Calculated properties

InGaZnO4 (R3m) with Al on 11.1% of the In sites (1.4×10²¹ cm⁻³), crystal with Ga and Zn in separate layers, periodic array of neutral dopants, at the undoped r2SCAN lattice, no spin-orbit coupling by DFT (r2SCAN) (remark: not checked against measurements) -> number of mobile carriers per dopant in the bands of the host 0.00
single Ag atom on free-standing graphene with a single C vacancy (biaxial tension, 6%) by r²SCAN+rVV10 (remark: not checked against measurements; leaving the opening costs more) -> ΔE‡ for passage through the sheet, relative to the landing site 1.20 eV
4H-silicon carbide, defect pair of a Si monovacancy and an O dopant on a C site, 4H polytype, charge 0, spin 1, on the hexagonal site of C and the quasi-cubic site of Si, about Cs symmetry, nucleus: C with 4 Si at 1.88 to 1.90 Å, 2.95 Å from the atom with the most spin, mean of 2 alike by r²SCAN on HSE06 geometries -> integrated spin magnetization in the atom's Voronoi volume 0.034 electrons
defect-free O site near the all-amorphous interface of HfO2 on InGa3Zn2O8, 5.8 Å into the amorphous HfO2 from interface 1, total charge +1, reaction: O-H → H on another O, sought towards the channel's middle by HISS (remark: one path at one site in one model; an end point may not be fully relaxed; not checked against measurements) -> barrier height for the reverse reaction 0.34 eV
rearranged fluorinated β-Ga2O3(010) (terminal F and μ-F) + 4.4 adsorbed HF/nm², 1.37 nm² slab cell by r²SCAN+rVV10 (remark: a rebuilt layer, which a real surface needn't reach; from a provisional projection) -> ICOHP(H-O), mean for added H bonded to 1 O -8.76 eV, avg. H-O bond order from ICOBI, added H on 1 O 0.71
CH3CCH adsorbate on the silicon-terminated (112) face of tetragonal-phase MoSi2 by optB88-vdW//rev-vdW-DF2 (remark: the same calculation in rev-vdW-DF2 missed its lab check) -> energy of adsorption (negative = exothermic) -2.12 eV, ΔE_form (ref. CH4(g) and H2(g)) 2.65 eV
gaseous SnCl4(SMe2), name: tetrachloro(dimethyl sulfide)tin by ωB97M-V//ωB97X-D3(BJ) -> Cl 3p AO contribution to the excess-electron MO (optimized anion) 43 %, Sn 5s AO contribution to the excess-electron MO (optimized anion) 36 %, Sn 5p AO contribution to the excess-electron MO (optimized anion) 9 %, S 3p AO contribution to the excess-electron MO (optimized anion) 6 %, r_rms (added-electron orbital, anion at its optimized geometry) 2.4 Å
beta-silicon nitride, Mg dopant on a Si site by r²SCAN with HSE06 band edges (remark: a further charge may be stable) -> q_max (stable charge states) 0.00 e, lowest thermodynamically stable charge state -2 e
H_O (one H on an O site) in amorphous In-Ga-Zn oxide with In:Ga:Zn = 2:3:1, averaged across sites by HISS (remark: a learned potential made the glass; not checked against measurements; leaves out levels buried in the valence band, so may be too shallow; some of its traps are shallow in r2SCAN, and may ionise in a larger cell) -> occupied KS defect level relative to the CBM, charge state -1 -1.64 eV
amorphous TiO2 film surface with an areal OH density of 4.1/nm², reaction O-H* + Si(nPr)(OMe)3 → O-Si(nPr)(OMe)2* + MeOH (Si(nPr)(OMe)3 = trimethoxy(propyl)silane), 1.46 nm² supercell, gas pressure 10 Pa by transition-state theory on rev-vdW-DF2//r²SCAN+rVV10 (remark: this method missed its lab check on sticking probabilities; one patch of a glass that a learned potential made; the saddle covers only part of the step; the saddle may be that of another motion; with estimated vibrations) -> log10 of the net turnover frequency in s⁻¹ at 150 °C, neglecting competing reactions -0.4, log10 of the net turnover frequency in s⁻¹ at 250 °C, neglecting competing reactions -1.4, log10 of the net turnover frequency in s⁻¹ at 350 °C, neglecting competing reactions -2.1, log10 of the net turnover frequency in s⁻¹ at 450 °C, neglecting competing reactions -2.5
Mo (110), bare, reaction [C2H5S]* + Mo(CO)6 → [C2H5S]Mo(CO)5* + CO at a full inhibitor layer of ethanethiol (bound by EtSH → C2H5S* + ½ H2; 5.9 per nm²), less one molecule per cell,, in-plane cell area 1.54 nm² by rev-vdW-DF2//r²SCAN+rVV10 (remark: not checked against measurements; from a constrained structure, not a true saddle) -> transition-state energy relative to the separated reactants 1.04 eV, activation barrier from the adsorbed state 1.12 eV
cubic silicon (space group Fd-3m), PKA on the Si sublattice, primary knock-on atom with 4 bonds to Si, given 11.9 eV of kinetic energy along [0.69 1 -0.38], 54° from head-on with a bonded neighbor, aimed 1.2 Å wide of the Si atom 4.3 Å ahead, one 144-atom simulation at 0 K by RPBE on r²SCAN geometries (remark: not checked against measurements) -> maximum potential energy along the trajectory relative to the perfect crystal 9.65 eV
neutral Ar atom interacting with a neutral Se atom in vacuum, CM-frame energies, classical scattering off the repulsive wall of the lowest electronic state found by scalar-relativistic LDA (remark: not checked against measurements) -> σ_MT(E = 100 eV) 3.87 Å², σ_MT(E = 300 eV) 2.28 Å², σ_MT(E = 1000 eV) 1.11 Å², σ_MT(E = 3000 eV) 0.537 Å²
gas-phase reaction SiClI3 → SiClI + I2 by PBE0-D3(BJ) (remark: not checked against measurements) -> Δ_rH(298 K) 289.3 kJ mol⁻¹, reaction entropy ΔS at T = 298 K and p = 1 bar 170 J/(mol K)
amorphous InGaZnO4 quenched at 3 K/ps, Ga atom (bonded to 4 O; 2.94 Å from the defect) at an O vacancy holding two H (charge +2; as one H on metal and a hydroxyl; the missing O was bonded to 1 In, 1 Ga and 1 Zn; nearest metals In at 2.0 Å, Ga at 2.0 Å, Zn at 2.5 Å, Zn at 2.9 Å and Ga at 2.9 Å) by LAK on r²SCAN geometries (remark: such values missed their lab check; a learned potential made the glass) -> ⁷¹Ga NMR quadrupolar coupling parameter C_Q 22.8 MHz
amorphous mixed oxide of indium, gallium and zinc in the atomic proportions 2:1:3, O atom (bonded to 1 In, 1 Ga and 2 Zn; 2.82 Å from the defect) at interstitial H (charge +1; as a hydroxyl; nearest metals Zn at 2.5 Å, Zn at 2.5 Å, In at 2.7 Å, Zn at 2.7 Å and In at 3.0 Å) by LAK on r²SCAN geometries (remark: such values missed their lab check; a learned potential made the glass; the sign means little, as η is near 1) -> electric quadrupole coupling constant C_Q of the O-17 nucleus -3.39 MHz